rev-vdW-DF2 predicts that the dissociation of adsorbed O3 into adsorbed O2 and O on CO-precovered Ir(111) (7.8 CO per nm²) (periodic surface cell of 1.03 square nanometres) (remark: not checked against measurements; the layer rearranges into a higher form than its reference, and a lower one may exist; an adsorbed state may be short-lived; it may split as it lands) has a reaction energy with each species adsorbed separately of -2.05 eV.